Calculated properties

| Compound | Space group | System | Theory | Remark | ΔE_overall per atom removed [eV] |
|---|---|---|---|---|---|
| SnF₄ bulk phase | I4/mmm | etch reaction SnF4(s) + 2 Hacnac(g) → SnF2(acnac)2(g) + 2 HF(g) (acnac = 4-iminopent-2-en-2-olate) | RPBE//r2SCAN+rVV10 | only r2SCAN+rVV10 has a lab check's verdict | 0.01 |
| fluorinated m-HfO₂(1̄11) with 18.3 F/nm² | - | reaction Hf* + 4 F* + 2 CH3OH(g) → Hf vacancy + HfF2(OCH3)2(g) + 2 HF(g) at a top Hf atom (originally bonded to 6 F; already out on the surface, 6.3 Å from its lattice site), reconstructed surface, 1.31 nm² cell | ωB97M-V//r2SCAN+rVV10 | r2SCAN+rVV10 missed its lab check on which materials etch; the surface has many rebuilt forms, and lower ones may exist; the surface is metastable, as it has a lower form | 3.34 |